First-principles data

We ran rev-vdW-DF2 on the reaction Al(N(CH3)2)(CH3)* → Al(N(CH3)2)* + CH3* on Al-terminated D023-ZrAl3(110) and found that its Al-C distance in the transition state (breaking bond) is 2.62 Å, its magnitude of the transition state's imaginary frequency (rigid slab) is 100 cm-1, its net Bader charge on the adsorbate in the transition state is -1.06 e and its zero-point correction to the forward barrier is -0.04 eV.